DFT results

Within DFT-r2SCAN, an O atom (bonded to 2 In and 2 Zn; 3.67 Å from the defect) (the higher in shift of 2 such) at interstitial H (charge +1; as a hydroxyl; nearest metals Zn at 2.5 Å, Zn at 2.5 Å, In at 2.8 Å, In at 2.8 Å and Ga at 2.9 Å) in low-density non-crystalline InGaZnO<sub>4</sub> (mass density 5.24 g/cm³) (remark: not checked against measurements; a learned potential made the glass; includes a lasting rearrangement of the glass; without the cell's charged background, about 0.2 eV higher per unit of positive charge; with the core hole its sign may differ) is found to have an initial-state O 1s binding-energy shift (relative to its element's mean in the defect-free film) of 0.38 eV and an initial-state O 1s binding-energy shift (relative to the same atom without the defect) of 0.06 eV.
rock salt AlN with Cr on 8.33% of the cation sites (stress-free, one quasi-random Al44Cr4N48 cell) was studied in r2SCAN+rVV10 (remark: an electronic state is unsure), where its volume per cation site equals 16.56 Å³ and its net spin moment of the cell (from a start with parallel spins) equals 12 μB.
H2O adsorbed on a full inhibitor layer of acetic acid (bound by AcOH + OH* → C2H3O2* + H2O; 4.5 per nm²) on hydroxylated m-ZrO<sub>2</sub>(-111), bridging OH coverage 4.5 nm⁻² (cell footprint 1.33 nm², gas pressure set to 10 Pa) was studied in transition-state theory on rev-vdW-DF2//r2SCAN+rVV10 (remark: r2SCAN+rVV10 missed its lab check on layers' densities and losses), where its log10 of the equilibrium fractional coverage by the intact molecule, ignoring reactions (250 °C) equals -2.3.
Within one-shot HSE06 on r2SCAN+rVV10 orbitals and geometries, an unsupported 3-cation-layer HfO<sub>2</sub> (001) slab cleaved from the monoclinic P21/c phase (clean surface) (remark: not checked against measurements; it may have no barrier to the lower form; only metastable; the k-mesh can miss a band edge) is found to have an electron affinity (from the bulk band edge, face with the higher vacuum level) of 2.84 eV and an electron affinity (from the bulk band edge, face with the lower vacuum level) of 2.60 eV.
Within RPBE//r2SCAN+rVV10, the reaction C4H9S* → C4H9* + S* at a full inhibitor layer of butanethiol (bound by BuSH → C4H9S* + ½ H2; 6.1 per nm²) on bare Cu(111) (1.48 nm² cell) (remark: r2SCAN+rVV10 missed its lab check on layers' densities and losses; the products may lie far above their lowest places) is found to have a reaction energy (to the adsorbed products) of 1.49 eV.
an isolated pair of neutral Sc and Fe atoms (lowest electronic state found, relative to the separate atoms) was studied in scalar-relativistic CCSD(T) (remark: not checked against measurements), where its interaction energy (1.2 Å apart) equals 16.88 eV and its interaction energy (1.3 Å apart) equals 8.621 eV.
Within ωB97M-V/SMD//B3LYP-D4 with no outer waters, the aqueous conversion of [Ba(HPO4)(H2O)8] (capped square antiprismatic, singlet, ligand bound by 1 phosphoryl O, protonated at phosphoryl O) to [Ba(HPO4)(H2O)7] (dodecahedral, singlet, ligand bound by 1 phosphoryl O, protonated at phosphoryl O) (balanced by liquid water; ligand, in any protonation state: phosphate) (remark: not checked against measurements) is found to have a standard Gibbs energy change at 25 °C of -9.0 kJ/mol.
polar orthorhombic (Pca21) ZrO<sub>2</sub> with Ce on 3.12% of the cation sites (no applied stress, Zr<sub>31</sub>CeO<sub>64</sub> quasirandom supercell (one configuration), homogeneous reversal via polar-spacer layer interchange) was studied in r2SCAN+rVV10, where its mean travel of the anions relative to the cations equals 0.567 Å and its effective charge of an anion over its travel equals -1.97 e.
Within r2SCAN on HSE06 geometries, the Cu<sub>i</sub>-C<sub>Si</sub> complex in low quartz (silica) (charge +2, spin 1/2, about C1 symmetry, nucleus: C with 3 O at 1.27 to 1.30 Å, part of the defect, 3.39 Å from the atom with the most spin) (remark: in a test radical the isotropic part was over 25% off the all-electron value) is found to have an isotropic ¹³C hyperfine coupling a of -0.05 MHz and an axial ¹³C hyperfine coupling b (A∥ = a + 2b) of 0.48 MHz.
Within DFT-r2SCAN, an O atom (bonded to 2 Ga and 1 Zn; 2.65 Å from the defect) at interstitial H (charge +1; as a hydroxyl; nearest metals Ga at 2.4 Å, Zn at 2.6 Å, Zn at 2.8 Å, Ga at 2.8 Å and In at 3.0 Å) in amorphous In-Ga-Zn-O (In:Ga:Zn = 1:1:2) (remark: such values missed their lab check; a learned potential made the glass) is found to have a quadrupole coupling C_Q of ¹⁷O of 5.72 MHz and a field-gradient asymmetry η of 0.45.
Within LAK on r2SCAN geometries, a Ga atom (bonded to 5 O; 3.84 Å from the defect) at an O vacancy (charge +2; the missing O was bonded to 4 In; nearest metals In at 2.1 Å, In at 2.5 Å, In at 2.6 Å, In at 2.7 Å and Zn at 3.6 Å) in amorphous In-Ga-Zn-O (In:Ga:Zn = 2:1:1) (remark: such values missed their lab check; a learned potential made the glass) is found to have a quadrupole coupling C_Q of ⁷¹Ga of -13.1 MHz.
Within B2GP-PLYP-D3(BJ)//ωB97X-D3(BJ), the gas-phase ion-pair formation e⁻ + Al(OMe) → Al⁺ + OCH3⁻ + e⁻ (remark: not checked against measurements) is found to have a thermochemical threshold energy at 0 K of 9.43 eV.
Within transition-state theory on HSE06-D3(BJ)//r2SCAN+rVV10, the etch step (*N)2SiF2 + CF4(g) → (*N)SiF3 + *N(CF3) (CF4 breaking the Si-N back bond; once the site has reacted with 1 HF) on amorphous Si<sub>3</sub>N<sub>4</sub> with surface concentrations [F] = 4.3 nm⁻² and [NH] = 4.3 nm⁻² (Si site with initial bond lengths Si-F 1.58, 1.58 Å and Si-N 1.72, 1.74 Å, breaking the 1.72 Å bond, 1.16 nm² cell) (remark: r2SCAN+rVV10 missed its lab check on barriers; its edge-sharing tetrahedra may be unusually reactive; one patch of a glass that a learned potential made; one site of one small amorphous model; the surface is metastable, as it has a lower form) is found to have a log10 of the rate of crossing the barrier in s⁻¹ (from the gas at 1 Torr, per free site, 25 °C) of -62.0, a log10 of the rate of crossing the barrier in s⁻¹ (from the gas at 1 Torr, per free site, 250 °C) of -34.5, a log10 of the rate of crossing the barrier in s⁻¹ (from the gas at 1 Torr, per free site, 600 °C) of -19.7, a log10 of the rate constant of crossing the barrier in s⁻¹ (from the adsorbed state, 25 °C) of -55.5, a log10 of the rate constant of crossing the barrier in s⁻¹ (from the adsorbed state, 250 °C) of -26.8 and a log10 of the rate constant of crossing the barrier in s⁻¹ (from the adsorbed state, 600 °C) of -11.4.
Within ωB97M-V/SMD//B3LYP-D4, HF<sub>2</sub>⁻ attack on SiH<sub>3</sub>-H in water leading to Si–H cleavage (3 extra explicit H2O, [etchant] = 1 M, associative pathway) (remark: this method missed its lab check) is found to have a gas-phase electronic part of the Gibbs energy barrier at 25 °C of 29.9 kJ/mol, a continuum solvation part of the Gibbs energy barrier at 25 °C of -2.6 kJ/mol, a zero-point part of the Gibbs energy barrier at 25 °C of 5.9 kJ/mol, a thermal enthalpy part of the Gibbs energy barrier at 25 °C of 1.2 kJ/mol and an entropic (-TΔS) part of the Gibbs energy barrier at 25 °C of 35.1 kJ/mol.
Within rev-vdW-DF2, the surface reaction CH<sub>2</sub>C(C)O_ads → CH<sub>2</sub>_ads + CCO_ads over Ru(10-11) (remark: this method missed its lab check) is found to have an activation barrier from the adsorbed reactant of 0.67 eV.
Within LC-ωPBE-D3(BJ)/SMD//B3LYP-D4, the OH⁻-induced splitting of the Si–Si linkage in Si(SiH<sub>3</sub>)(OH)<sub>2</sub>-SiH<sub>3</sub> (a molecular model of silicon) in water with N(CH<sub>3</sub>)<sub>4</sub>⁺ present (3 more waters included explicitly, 1 mol dm⁻³ etchant with its components already associated, proceeds associatively) (remark: this method missed its lab check) is found to have a Gibbs energy of the reactant complex relative to the separated reactants (25 °C) of -23.1 kJ/mol, a Gibbs energy of the first transition state relative to the separated reactants (Si-O forms, 25 °C) of 33.7 kJ/mol, a Gibbs energy of the first intermediate relative to the separated reactants (adduct, 25 °C) of 13.9 kJ/mol, a Gibbs energy of the second intermediate relative to the separated reactants (with the bond broken and a new group on the center, 25 °C) of -5.8 kJ/mol, a Gibbs energy of the third transition state relative to the separated reactants (H transfer, 25 °C) of -8.2 kJ/mol and a Gibbs energy of the product complex relative to the separated reactants (25 °C) of -116.5 kJ/mol.
Within DFT-r2SCAN, Lu-doped InGaZnO<sub>4</sub> (R3m, 25% of Zn sites substituted, 3.1×10²¹ cm⁻³) (Ga/Zn layer-ordered crystal, periodic neutral dopants, pristine r2SCAN cell, no SOC) (remark: not checked against measurements) is found to have a dopant scattering potential for electrons (rms matrix element times cell volume, between states 1.12 Å⁻¹ apart and 2.69 eV from the band edge) of 22 eV Å³.
Within RPBE//r2SCAN+rVV10, the etch step *Mo + *F → MoF(g) (the Mo is an adatom, and takes F from the terrace) on Mo(110) whose terrace holds 0.9 F atoms per nm² (1.12 nm² surface cell) (remark: not checked against measurements) is found to have a reaction energy (to the adsorbed products, before desorption) of 0.06 eV and a reaction energy (to the adsorbed product in its lowest form found) of -0.42 eV.
Within r2SCAN+rVV10, the band of the bend of GeH bonded to three Si (2 modes per cell) at the reacting site after the step SiH2Cl2(g) → SiHCl2* + H* (at neighbouring atoms of two dimers in one row (bare Ge and bare Ge)) on silicon (001) (clean, 2x1 reconstruction) (cell area 2.4 nm²) (remark: not checked against measurements; this method's intensities are noisy on Si and Ge, and weak ones by twofold or more; the product may have lower forms) is found to have an infrared intensity (per cell, field normal to the surface) of 0.5 km/mol.
O interstitial in 4:2:3 (In:Ga:Zn) amorphous In-Ga-Zn oxide (peroxide configuration when the defect charge is 0, one O coordinated by Zn (1.91 Å) and In (2.18 Å), the other by three In (2.22, 2.28, 2.31 Å)) was studied in DFT-r2SCAN (remark: a learned potential made the glass; not checked against measurements, and a related check on crystals missed; one site in one model), where its transition level above valence band (0/-2) equals 0.10 eV.
Within transition-state theory with Eckart tunneling on ωB97M-V//ωB97X-D3(BJ), the gas-phase reaction WCl5 + B(OH)(OSiH3)2 → W(OB(OSiH3)2)Cl4 + HCl (second reactant: a molecular model of boron's hydroxyl; surface modeled: silica) (remark: not checked against measurements; strong spin-orbit coupling is left out) is found to have a log10 of the rate constant in cm³ molecule⁻¹ s⁻¹ (100 °C, high-pressure limit) of -17.3, a log10 of the rate constant in cm³ molecule⁻¹ s⁻¹ (200 °C, high-pressure limit) of -16.9, a log10 of the rate constant in cm³ molecule⁻¹ s⁻¹ (300 °C, high-pressure limit) of -16.7 and a log10 of the rate constant in cm³ molecule⁻¹ s⁻¹ (400 °C, high-pressure limit) of -16.5.
an adsorbed CH3C5H4 layer on platinum (111) (surface cell area 1.29 nm²) was studied in RPBE//rev-vdW-DF2 (remark: not checked against measurements; a forced packing, past saturation), where its mean formation energy per adsorbate (3.9 per nm², against CH4(g) and H2(g)) equals 8.09 eV.
Within r2SCAN + Boltzmann transport with a constant mean free path, Al<sub>2</sub>Sr<sub>3</sub>Si<sub>2</sub> (No. 71) (r2SCAN-relaxed structure, a < b < c) (remark: not checked against measurements) is found to have a transverse orbital magnetoresistance Δρ/ρ (averaged over three axes, with field times mean free path at 100 T nm) of 0.55 %, a transverse orbital magnetoresistance Δρ/ρ (averaged over three axes, with field times mean free path at 1000 T nm) of 29 %, a longitudinal orbital magnetoresistance Δρ/ρ (averaged over three axes, with field times mean free path at 100 T nm) of 0.18 % and a longitudinal orbital magnetoresistance Δρ/ρ (averaged over three axes, with field times mean free path at 1000 T nm) of 7.4 %.
gaseous Te(OH)2 (name: dihydroxotellurium) was studied in binary-encounter-Bethe (BEB) theory on Hartree-Fock orbitals with an ωB97M-V threshold (remark: not checked against measurements), where its total electron-impact ionization cross section at 10 eV equals 0.364 Å², its total electron-impact ionization cross section at 12 eV equals 0.879 Å², its total electron-impact ionization cross section at 15 eV equals 1.69 Å², its total electron-impact ionization cross section at 20 eV equals 3.31 Å², its total electron-impact ionization cross section at 30 eV equals 5.67 Å² and its total electron-impact ionization cross section at 50 eV equals 7.57 Å².